Simulation summary

At the r2SCAN+rVV10 level, the reaction C2H3O2* + H2O → AcOH + OH* at a full inhibitor layer of acetic acid (bound by AcOH → C2H3O2* + ½ H2; 7.2 per nm²) on clean Pt(111) (1.67 nm² cell) (remark: this method missed its lab check on layers' densities and losses) shows an E(adsorbed products) − E(separated reactants) of -0.21 eV, an overall energy change of reaction from isolated reactants to isolated products of 0.94 eV and an E_des of the gaseous product of 1.15 eV.
At the transition-state theory on r2SCAN+rVV10 level, the reaction Ge-H* + MoOCl4 → Ge-MoOCl3* + HCl on Si0.5Ge0.5(100)-2×1 surface with one hydrogen atom bonded to each end of every dimer (1.22 nm² cell, gas at 10 Pa) (remark: not checked against measurements; one random arrangement of the alloy; with estimated vibrations) shows an Arrhenius activation energy for desorption of the gaseous product at 250 °C of 0.17 eV, a log10 of the pre-exponential of the product desorption step in s⁻¹ at 250 °C of 13.9 and a base-10 logarithm of the product desorption rate constant in s⁻¹ at 250 °C of 12.3.
At the transition-state theory on rev-vdW-DF2//r2SCAN+rVV10 level, H2O adsorbed on a full inhibitor layer of 1-octanethiol (bound by OctSH + OH* → C8H17S* + H2O; 4.2 per nm²) on amorphous HfO2 with 6.7 OH per nm² (1.19 nm² cell) (remark: r2SCAN+rVV10 missed its lab check on layers' densities and losses; one patch of a glass that a learned potential made) shows an Arrhenius activation energy of molecular desorption at 250 °C of 0.87 eV, a decadic logarithm of the molecular desorption rate constant in s⁻¹ at 150 °C of 6.3, a decadic logarithm of the molecular desorption rate constant in s⁻¹ at 250 °C of 8.3, a decadic logarithm of the molecular desorption rate constant in s⁻¹ at 350 °C of 9.6 and a decadic logarithm of the molecular desorption rate constant in s⁻¹ at 450 °C of 10.5.
At the transition-state theory on rev-vdW-DF2//r2SCAN+rVV10 level, the reaction Hf(NMe2)4 → Hf(NMe2)3* + NMe2* (Hf(NMe2)4 = tetrakis(dimethylamido)hafnium) at a full inhibitor layer of butanethiol (bound by BuSH → C4H9S* + ½ H2; 6.1 per nm²), less one molecule per cell, on clean W(110) (1.48 nm² cell, gas at 10 Pa) (remark: not checked against measurements; from a constrained structure, not a true saddle; the final products' energy is unknown; the reference layer relaxed to a lower form; with estimated vibrations) shows a base-10 logarithm of the per-site net rate in s⁻¹ at 150 °C, assuming no competing reactions of -68.2, a base-10 logarithm of the per-site net rate in s⁻¹ at 250 °C, assuming no competing reactions of -56.5 and a base-10 logarithm of the per-site net rate in s⁻¹ at 350 °C, assuming no competing reactions of -48.6.
According to transition-state theory on rev-vdW-DF2//r2SCAN+rVV10, the reaction N-H* + Ru(EtCp)2 → N-Ru(EtCp)* + EtCpH (Ru(EtCp)2 = bis(ethylcyclopentadienyl)ruthenium) at a full inhibitor layer of (dimethylamino)trimethylsilane (bound by SiMe3(NMe2) + H* → SiC3H9* + C2H7N; 2.5 per nm²) on amorphous Si2N2O surface model with NH2, OH and NH groups at respective areal densities of 1.7, 3.4 and 3.4 nm⁻² (1.18 nm² cell, gas at 10 Pa) (remark: not checked against measurements; a higher saddle may lie on the way; from a constrained structure, not a true saddle; its edge-sharing tetrahedra may be unusually reactive; one patch of a glass that a learned potential made; the slab has a lower form; with estimated vibrations) has an Arrhenius activation energy of the reaction from the adsorbed state at 250 °C of 3.41 eV, a log10[k(250 °C)/s⁻¹] for the adsorbed precursor state reacting of -20.0, a base-10 logarithm of the reverse rate coefficient in s⁻¹ at 250 °C of 10.3 and a log10 of the reactive sticking probability at 250 °C of -33.6.
According to rev-vdW-DF2//r2SCAN+rVV10, the reaction C5H9O* + H2 → C5H10O + H* at a full inhibitor layer of pivalic acid (bound by tBuCOOH → C5H9O* + O* + ½ H2; 2.6 per nm²) on clean Mo(110) (1.54 nm² cell) (remark: r2SCAN+rVV10 missed its lab check on layers' densities and losses) has an E(adsorbed products) − E(separated reactants) of -0.46 eV, an overall energy change of reaction from isolated reactants to isolated products of 1.70 eV, a reaction energy including product desorption, relative to the separated reactants, with the surface annealed of 1.55 eV and an E_des of the gaseous product of 2.16 eV.
At the transition-state theory on r2SCAN+rVV10 level, the reaction [C4H11O3Si]* + HfCp(NMe2)3 → NMe2* + [C4H11O3Si]Hf(C5H5)(NMe2)2* (HfCp(NMe2)3 = (cyclopentadienyl)tris(dimethylamido)hafnium) at a full inhibitor layer of butyltrihydroxysilane (bound by Si(nBu)(OH)3 → SiC4H11O3* + ½ H2; 5.4 per nm²) on clean Cu(111) (1.48 nm² cell, gas at 10 Pa) (remark: not checked against measurements; a surface atom is drawn up, over an unknown barrier; an inhibitor lifts off the surface, over an unknown barrier; from a constrained structure, not a true saddle; the final products' energy is unknown; the reference layer relaxed to a lower form; with estimated vibrations) shows a base-10 logarithm of the per-site net rate in s⁻¹ at 150 °C, assuming no competing reactions of -48.3, a base-10 logarithm of the per-site net rate in s⁻¹ at 250 °C, assuming no competing reactions of -39.6 and a base-10 logarithm of the per-site net rate in s⁻¹ at 350 °C, assuming no competing reactions of -33.6.
At the r2SCAN+rVV10 level, the reaction O-[C6H11]* + Ru(EtCp)2 → O-Ru(EtCp)* + [C6H11]EtCp (Ru(EtCp)2 = bis(ethylcyclopentadienyl)ruthenium) at a full inhibitor layer of 3-hexyne (bound by hexyne + H* → C6H11*; 2.8 per nm²) on model of the native oxide film on cobalt, wurtzite CoO(0001) with bridging OH at a surface density of 5.7 nm⁻² (1.40 nm² cell) (remark: not checked against measurements; from a constrained structure, not a true saddle) shows a transition-state energy referenced to the reactants at infinite separation of 5.65 eV and an ETS − EIS, with the adsorbed state as initial state (IS) of 6.31 eV.
According to r2SCAN+rVV10, the reaction MoF5* + H2 → MoHF4* + HF on MoF6-reacted amorphous MoO3 (4.1 OH/nm², molybdenum native-oxide model), i.e. after O-H* + MoF6 → O-MoF5* + HF (1.46 nm² cell) (remark: not checked against measurements; from a constrained structure, not a true saddle; one patch of a glass that a learned potential made; the precursor's own reaction is doubtful) has an ETS − EIS, with the adsorbed state as initial state (IS) of 1.48 eV and a transition-state energy referenced to the reactants at infinite separation of 1.41 eV.
According to r2SCAN+rVV10, tetrakis(dimethylamido)hafnium adsorbed on a full inhibitor layer of butylsilane (bound by SiH3(nBu) → SiC4H10* + H2; 6.3 per nm²) on clean Ru(0001) (1.57 nm² cell) (remark: not checked against measurements; the reference layer relaxed to a lower form) has an adsorption energy for molecular (undissociated) adsorption, negative if favourable of -0.67 eV.
At the transition-state theory on ωB97M-V//r2SCAN+rVV10 level, H2 adsorbed on amorphous Al2O3 surface with 7.2 OH per nm², after dissociative adsorption Ru(chd)(CO)3 → Ru(chd)(CO)2* + CO (1.11 nm² cell, gas at 10 Pa) (remark: not checked against measurements; one patch of a glass that a learned potential made; the slab has a lower form) shows a log10 θ_mol,eq (fractional, non-reactive) at 250 °C of -7.7.
According to transition-state theory on optB88-vdW//r2SCAN+rVV10, Si(NCO)4 adsorbed on a full inhibitor layer of (dimethylamino)trimethylsilane (bound by SiMe3(NMe2) + H* → SiC3H9* + C2H7N; 0.7 per nm²) on methyl-terminated amorphous SiO2 with residual OH (2.8 Si-CH3 and 1.4 OH per nm²), a model of SiOCH (1.45 nm² cell, gas at 10 Pa) (remark: not checked against measurements; one patch of a glass that a learned potential made; the slab may have a lower form; with estimated vibrations) has a log10 θ_mol,eq (fractional, non-reactive) at 250 °C of -5.3.